Computed values

Task: estimate the scalar-relativistic CCSD(T) result for an isolated neutral N–Ir atom pair (lowest-lying state found, measured from the free-atom dissociation limit) (remark: not checked against measurements; lacks spin-orbit coupling, which matters here).
Answer: interatomic potential at 1.4 Å -3.683 eV and interatomic potential at 1.5 Å -5.280 eV

Task: estimate the scalar-relativistic ωB97M-V result for an isolated neutral Zr–Cd atom pair (lowest-lying state found, measured from the free-atom dissociation limit) (remark: not checked against measurements).
Answer: interatomic potential at 1.3 Å 62.08 eV, interatomic potential at 1.4 Å 42.35 eV, interatomic potential at 1.5 Å 29.25 eV, interatomic potential at 1.6 Å 20.46 eV, interatomic potential at 1.8 Å 9.976 eV and interatomic potential at 2 Å 4.801 eV

Q: What does scalar-relativistic CCSD(T) give for an isolated pair of neutral Ir atoms (lowest electronic state found, relative to the separate atoms) (remark: not checked against measurements; lacks spin-orbit coupling, which matters here; less sure, as one determinant describes the pair poorly)?
A: The interatomic potential at 2 Å is -2.332 eV and the interatomic potential at 2.2 Å is -3.204 eV.

Q: What does scalar-relativistic LDA give for an isolated neutral F–In atom pair (lowest-lying state found, measured from the free-atom dissociation limit) (remark: not checked against measurements)?
A: The interatomic potential at 0.5 Å is 877.8 eV, the interatomic potential at 0.6 Å is 488.0 eV, the interatomic potential at 0.7 Å is 285.3 eV, the interatomic potential at 0.8 Å is 173.6 eV, the interatomic potential at 0.9 Å is 108.6 eV and the interatomic potential at 1 Å is 68.05 eV.

Task: estimate the scalar-relativistic ωB97M-V result for an isolated neutral Ne–Rb atom pair (lowest-lying state found, measured from the free-atom dissociation limit) (remark: not checked against measurements).
Answer: interatomic potential at 3 Å 0.061 eV

Q: What does scalar-relativistic Hartree-Fock give for an isolated neutral Sb–Os atom pair (lowest-lying state found, measured from the free-atom dissociation limit) (remark: not checked against measurements; lacks spin-orbit coupling, which matters here)?
A: The interatomic potential at 1.8 Å is 10.73 eV, the interatomic potential at 2 Å is 4.055 eV and the interatomic potential at 2.2 Å is 1.154 eV.

Q: What does scalar-relativistic Hartree-Fock give for an isolated neutral V–Ga atom pair (lowest-lying state found, measured from the free-atom dissociation limit) (remark: not checked against measurements)?
A: The interatomic potential at 0.25 Å is 7737.3 eV, the interatomic potential at 0.3 Å is 5013.6 eV, the interatomic potential at 0.35 Å is 3435.5 eV, the interatomic potential at 0.4 Å is 2451.9 eV, the interatomic potential at 0.45 Å is 1703.6 eV and the interatomic potential at 0.5 Å is 1202.6 eV.

Q: What does scalar-relativistic r²SCAN give for an isolated neutral Ti–Br atom pair (lowest-lying state found, measured from the free-atom dissociation limit) (remark: not checked against measurements; r2SCAN's free Ti atom has a configuration that isn't the lowest in CCSD(T))?
A: The interatomic potential at 0.9 Å is 187.5 eV, the interatomic potential at 1 Å is 120.1 eV, the interatomic potential at 1.1 Å is 77.96 eV, the interatomic potential at 1.2 Å is 51.35 eV, the interatomic potential at 1.3 Å is 33.38 eV and the interatomic potential at 1.4 Å is 20.97 eV.

Task: estimate the scalar-relativistic PBE0 result for an isolated neutral O–Tl atom pair (lowest-lying state found, measured from the free-atom dissociation limit) (remark: not checked against measurements).
Answer: interatomic potential at 0.2 Å 10151.3 eV, interatomic potential at 0.25 Å 6305.6 eV, interatomic potential at 0.3 Å 4077.9 eV, interatomic potential at 0.35 Å 2744.9 eV, interatomic potential at 0.4 Å 1921.5 eV and interatomic potential at 0.45 Å 1384.0 eV

Task: estimate the scalar-relativistic r²SCAN result for an isolated pair of neutral Si and K atoms (lowest electronic state found, relative to the separate atoms) (remark: not checked against measurements).
Answer: interatomic potential at 0.15 Å 9539.5 eV, interatomic potential at 0.2 Å 5486.3 eV, interatomic potential at 0.25 Å 3455.3 eV, interatomic potential at 0.3 Å 2356.8 eV, interatomic potential at 0.35 Å 1706.2 eV and interatomic potential at 0.4 Å 1220.4 eV

Q: What does scalar-relativistic LDA give for an isolated neutral He–Tl atom pair (lowest-lying state found, measured from the free-atom dissociation limit) (remark: not checked against measurements)?
A: The interatomic potential at 0.1 Å is 9837.0 eV, the interatomic potential at 0.125 Å is 6695.2 eV, the interatomic potential at 0.15 Å is 4759.7 eV, the interatomic potential at 0.2 Å is 2645.7 eV, the interatomic potential at 0.25 Å is 1633.7 eV and the interatomic potential at 0.3 Å is 1083.9 eV.

Q: What does scalar-relativistic ωB97M-V give for an isolated neutral Sr–Ta atom pair (lowest-lying state found, measured from the free-atom dissociation limit) (remark: not checked against measurements)?
A: The interatomic potential at 0.8 Å is 577.1 eV, the interatomic potential at 0.9 Å is 358.4 eV and the interatomic potential at 1 Å is 227.1 eV.